Calculated properties

PBEsol on rescaled r2SCAN geometries run on tungsten carbide (P-6m2, #187), freestanding 0.43-nm-diameter nanowire oriented along the [2-1-10] direction, periodic W2C2 cell of 4 atoms, current parallel to the wire, at 300 K (remark: not checked against measurements; partly reconstructed from the ideal cut) finished: conductance in the ballistic limit = 3.00 G₀, conductance per unit cross-section in the ballistic limit = 1.63 ×10¹⁵ S/m², conductance per unit cross section relative to bulk in the ballistic limit = 5.39, electrical conductivity normalized to the bulk value for the same constant relaxation time = 6.99
optB88-vdW on rev-vdW-DF2 geometries run on clean Cu2O(111) surface, ordered monolayer of the carboxylic acid C11H5F17O2 (R-COOH → RCOO* + H*, R = 1H,1H,2H,2H-perfluorodecyl, H* on a surface anion) (remark: this kind of calculation missed its lab check; a non-stoichiometric surface may be more stable; at one density or more, includes a rearrangement of the surface; at one density or more, protons moved, so the layer isn't quite the equation's product; at one density or more, the reference surface relaxed to a lower form) finished: SAM packing density with the lowest energy per adsorbate (1.61 vs 2.15 vs 3.23) = 3.23 molecules/nm²
DFT (LDA) run on 4 ML WS2 with layer sequence (AbA)(BcB)(CaC)(AbA), bottom-up stacking notation, uppercase anions (remark: not checked against measurements) finished: lattice parameter fixed to that of the isolated monolayer = 3.131 Å, change in electrostatic potential from the bottom vacuum to the top vacuum = -238.3 mV, 2D polarization P_z (+z upward, normal to the layers) = -2.110 pC/m
hybrid DFT (HSE06) run on GeSi3 (P-4m2), P on Ge's site, an ordered alloy, with the pure elements as reservoirs (remark: not checked against measurements) finished: defect formation energy at mid-gap = -0.10 eV, q minimizing the formation energy E_f(q) at E_F = E_g/2 above the VBM = 1 e, formation energy in the +1 charge state with the Fermi level at the valence band maximum = -0.56 eV
r2SCAN with half a core hole run on non-crystalline InGaZnO4, O atom (neighbours Zn at 1.93 Å (which has 5 O), Zn at 1.99 Å (4 O), In at 2.09 Å (6 O), Zn at 2.33 Å (5 O)), melt-quench model no. 5, without defects, 1 eV smearing, energy calibration from the experimental ZnO peak position (remark: not checked against measurements; a learned potential made the glass) finished: maximum cross-section σ_max of the 1st of 3 O K-edge absorption peaks = 1.03 Mb, peak absorption cross section at the oxygen K edge (2nd peak out of 3) = 1.04 Mb, O K-edge XAS peak height (absolute cross section, 3rd of 3 peaks) = 0.60 Mb
transition-state theory on RPBE//r2SCAN+rVV10 run on Re(0001) with 3.8 Cl per nm² on its terrace, etch step *ReCl + *Cl → ReCl2(g) (the Re is an adatom, and takes Cl from the terrace), 1.05 nm² cell (remark: not checked against measurements; a higher saddle may lie on the way; the products lie above the transition state) finished: decimal logarithm of the rate constant for surmounting the barrier (s⁻¹) at T = 25 °C = 3.3, decimal logarithm of the rate constant for surmounting the barrier (s⁻¹) at T = 250 °C = 7.4, decimal logarithm of the rate constant for surmounting the barrier (s⁻¹) at T = 600 °C = 9.6
DFT (r2SCAN) run on Ge (Fd-3m) with As on 0.781% of the Ge sites (3.4×10²⁰ cm⁻³), periodic array of neutral dopants, at the undoped r2SCAN lattice, no spin-orbit coupling, conduction band edge taken at L (remark: the same calculation in HSE06 missed its lab check; the Fermi level is uncertain; the sampled k-points may miss some valleys) finished: E_F − E_V = 0.719 eV, increase in the optical gap ΔE_g,opt = 0.354 eV
r2SCAN+rVV10 run on ruthenium (0001) surface with a quarter monolayer of oxygen adsorbed at hcp sites in a (2×2) pattern, reaction H2S → SH* + H* (dissociative adsorption), surface supercell of 1.01 nm² finished: net Bader charge of the reacting Ru atom at the saddle point = 0.08 e, net Bader charge of the reacting O atom at the saddle point = -1.04 e, net Bader charge of the reacting S atom at the saddle point = -0.27 e, net Bader charge of the reacting H atom at the saddle point = 0.44 e
ωB97M-V//r2SCAN+rVV10 run on amorphous SiO2 bearing 4.1 Si-CH3 per nm², with adsorbed HfBr4, molecular adsorption, coverage 0.69 nm⁻² (remark: not checked against measurements; one small patch, and a learned potential made the glass) finished: binding energy to the surface (negative if bound) = -1.07 eV
DFT (r2SCAN) run on amorphous mixed oxide of indium, gallium and zinc in the atomic proportions 1:2:1, Ga atom (neighbours O at 1.83, 1.93 and 1.94 Å; nearest metal Ga at 2.95 Å; 1.74 Å from the defect) with the most spin in its sphere at an O vacancy (charge +1; the missing O was bonded to 3 Ga; nearest metals Ga at 1.7 Å, Ga at 1.9 Å, Ga at 2.6 Å, Ga at 3.4 Å and Zn at 3.4 Å) (remark: not checked against measurements; a learned potential made the glass; this method's Ga and In couplings were 30 to 70% too small in two measured radicals; the isotropic part lacks core polarization; this form is never the stable one in HSE06) finished: A_iso(⁶⁹Ga) = 1165 MHz, ⁶⁹Ga hyperfine tensor principal component with the smallest absolute value = 1111 MHz, principal value of A(⁶⁹Ga) with the second-largest magnitude = 1113 MHz, largest-magnitude principal value of the ⁶⁹Ga hyperfine tensor = 1270 MHz
HSE06 on r2SCAN geometries run on amorphous mixed oxide of indium, gallium and zinc in the atomic proportions 2:3:1, O atom (bonded to 1 In, 1 Ga and 1 Zn; 3.90 Å from the defect) at interstitial H (charge -1; as a hydroxyl; nearest metals Zn at 2.5 Å, Ga at 2.5 Å, Ga at 2.6 Å, Ga at 2.8 Å and Ga at 3.2 Å) (remark: such values missed their lab check; a learned potential made the glass; metals trap two of the electrons, and in HSE06 such forms are almost never as stable as charge +1) finished: electric quadrupole coupling constant C_Q of the O-17 nucleus = -5.39 MHz
RPBE//rev-vdW-DF2 run on elementary step Ta(CH3)2(NH2)Cl2* → Ta(CH3)2(NH)Cl2* + H* on the N-terminated (10-11) surface of ε-phase TaN (remark: a reactant or product has no intact minimum) finished: activation energy from the adsorbed reactant = 1.32 eV
HISS run on regular C-C bond with added 2 H near the interface of SiO2 on the polar faces of 4H-SiC (model 4), at a depth of 1.1 Å in 4H-SiC, measured from interface 1 between its Si face (0001) and SiO2 (remark: one site in one model; shallow levels aren't counted; the defect moves or rebonds away from this site) finished: q(E_F = E_VBM), 4H-SiC = 2 e, q at E_F = E_CBM (4H-SiC) = 0.00 e
binary-encounter-Bethe (BEB) theory on Hartree-Fock orbitals with an ωB97M-V threshold run on gaseous Si(iBu)Cl2, name: dichloro(isobutyl)silicon (remark: not checked against measurements) finished: total cross section for ionization by electron impact at 70 eV = 19.3 Å², total cross section for ionization by electron impact at 100 eV = 18.6 Å², total cross section for ionization by electron impact at 200 eV = 14.5 Å², total cross section for ionization by electron impact at 500 eV = 8.38 Å², total cross section for ionization by electron impact at 1000 eV = 5.04 Å²
harmonic transition-state theory on RPBE//rev-vdW-DF2 run on the reaction SiClF3* → SiF3* + Cl* on Si-terminated Mo5Si3(110) (remark: the reactant is unbound in this method, so this means little) finished: 200 °C forward rate constant, log10(k/s⁻¹) = 3.4, 300 °C forward rate constant, log10(k/s⁻¹) = 4.8, 400 °C forward rate constant, log10(k/s⁻¹) = 5.9
r2SCAN+rVV10 with PBEsol's Born charges and ε∞ run on Al/P co-substituted rutile TiO2 (1 Al and 1 P per 8 f.u., each replacing one Ti), energetically most favorable arrangement found, no external stress, P1 space group, axes of the rutile parent cell with a ≤ b, single-domain fixed-cell response at 0 K (remark: this method missed its lab check; the cell is polar, so this may be a frozen ferroelectric's response; undoped rutile TiO2 comes out much too soft) finished: smallest principal component of the static permittivity tensor = 26.6, second-largest principal static dielectric constant = 45.2, maximum principal static relative permittivity = 49.3